Compound, Theory, Remark, Result
LaRh (001) on Zr₂N₂S (0001), r2SCAN+rVV10, this method failed a lab check: work of separation, interface separation energy 1.74 J/m^2
"a-Al₂O₃ with a crystalline NbN metal gate, with 7 O/nm² at the interface", DFT (r2SCAN), a learned potential made the glass, metal work function after separation from the dielectric 6.367 eV
Fm-3m Co2MnSi(111) on P63/mmc InSe(0001), r2SCAN+rVV10, this method failed a lab check: work of separation, interface separation energy 1.87 J/m^2
a-ZrO₂ with a Be₃Pt metal gate, DFT (r2SCAN), a learned potential made the glass, metal work function after separation from the dielectric 4.042 eV; unrelaxed work of adhesion 3.410 J/m^2
body-centered cubic W (111) on hexagonal BN (0001), r2SCAN+rVV10, -, smallest cross-interface atomic separation 2.38 Å; interfacial dipole shift 1.01 eV
CuTe/3C-SiC (110) interface, r2SCAN with HSE06 band edges, this method failed its lab check, barrier height Φ_Bn 0.33 eV; barrier height Φ_Bp 1.89 eV
Ta/H-terminated diamond (110) interface, r2SCAN with HSE06 band edges, this method failed its lab check, barrier height Φ_Bn 4.70 eV; barrier height Φ_Bp 0.59 eV
Rh₂P (111) on LuTaO₄ (010), r2SCAN+rVV10, this method failed a lab check: work of separation, interface separation energy 0.81 J/m^2
TiNBr on CdI2, r2SCAN+rVV10 with HSE06 band edges, this method failed a lab check: barrier for holes, VBO (CdI₂ relative to TiNBr) 0.297 eV
YH2 on AlN(000-1), r2SCAN with HSE06 band edges, this method failed its lab check, barrier height Φ_Bn 2.32 eV; barrier height Φ_Bp 3.29 eV
ScAl₃C₃ (101̄0)/rhombohedral MoS₂ (0001) heterojunction, r2SCAN+rVV10 with HSE06 band edges, -, VBO (ScAl₃C₃ relative to MoS₂) 1.13 eV; CBO (ScAl₃C₃ relative to MoS₂) 0.45 eV
TiN (100) on SrCN₂ (011̄2), r2SCAN+rVV10, this method failed a lab check: work of separation, interface separation energy 0.60 J/m^2
a-ZrO₂ with a Mn₃Pt metal gate, DFT (r2SCAN), a learned potential made the glass, metal work function after separation from the dielectric 4.529 eV; unrelaxed work of adhesion 2.570 J/m^2
monoclinic MoTe₂ (001) on cubic HfO₂ (111), r2SCAN+rVV10, this method failed a lab check: work of separation, interface separation energy 0.45 J/m^2
Pd₁₃Te₃ (100) on SrS (100), r2SCAN+rVV10, -, smallest cross-interface atomic separation 2.31 Å; interfacial dipole shift 1.56 eV
tetragonal YSi₂ (001) on BaMg₂P₂ (101̄1), r2SCAN+rVV10, -, smallest cross-interface atomic separation 2.28 Å; interfacial dipole shift 1.94 eV